Calculated properties

Ti2HfC [P63/mmc]
functional: optB86b-vdW
enthalpy of formation: -0.49 eV atom⁻¹

Ti3In [Pm-3m]
functional: HSE06
remark: doubtful: it includes the strain energy of another functional's geometry
enthalpy of formation: -0.11 eV atom⁻¹

Sr2EuAl [P4mm]
functional: PBEsol
enthalpy of formation: -0.09 eV atom⁻¹

Al3InPAsSb2 [Cm]
functional: MACE-MPA-0 (machine-learned potential)
enthalpy of formation: -0.27 eV atom⁻¹

La2RuCuC [P4/mmm]
functional: SevenNet-0 (machine-learned potential)
enthalpy of formation: -0.17 eV atom⁻¹

CsAgSiC [Ama2]
functional: MACE-MPA-0 (machine-learned potential)
enthalpy of formation: 0.72 eV atom⁻¹

NbV2MoB4 [Amm2]
functional: HSE06
enthalpy of formation: -0.85 eV atom⁻¹

BaAs2P [C2/m]
functional: SCAN
remark: doubtful: it includes the strain energy of another functional's geometry
enthalpy of formation: -0.77 eV atom⁻¹

TaSn3S5TeSe2 [Pm]
functional: rVV10
enthalpy of formation: -0.51 eV atom⁻¹

TiNbGaAl [Pmmm]
functional: optB86b-vdW
enthalpy of formation: -0.40 eV atom⁻¹

PdAu2InSb2 [P-4m2]
functional: r2SCAN-L
enthalpy of formation: -0.01 eV atom⁻¹

Cs2AuCl [Fm-3m]
functional: r2SCAN
enthalpy of formation: -1.28 eV atom⁻¹